DFT results

When Mg<sub>2</sub>SnSiO<sub>6</sub> (#146) is calculated with SevenNet-0 (machine-learned potential), the lowest zone-center optical phonon frequency (negative if imaginary) is 184.3 cm-1.
We ran BLYP on KMo<sub>3</sub>S<sub>3</sub> (#176) (under biaxial strain of -1% in the (0001) plane) and found that its calculated bandgap is 0.00 eV.
When PtSiCSn (#160) (lattice fixed to that of PbSiCSn) is calculated with r2SCAN+rVV10, the calculated bandgap is 0.00 eV.
When B<sub>6</sub>Sb<sub>5</sub>N (#157) is calculated with DFT (PBE), the V/N is 15.8 Å³ per atom.
When BaPbZrHfO<sub>6</sub> (#47) is calculated with DFT (PBE) (remark: doubtful), the electron effective mass is 0.63 m_0.
When MgHgZnTe<sub>3</sub> (#156) (under biaxial strain of -3% in the (0001) plane) is calculated with DFT-LDA, the V/N is 29.5 Å³ per atom.
We ran DFT-LDA on CuAlSiSe<sub>4</sub> (#40) (remark: doubtful) and found that its density of states N(E) averaged over approximately E<sub>F</sub> ± 0.4 eV is 0.291 states/eV per atom.
When CoAl2 (P-3m1) (at 4 GPa) is calculated with r2SCAN meta-GGA, the total magnetic moment per atom is 0.26 μB per atom.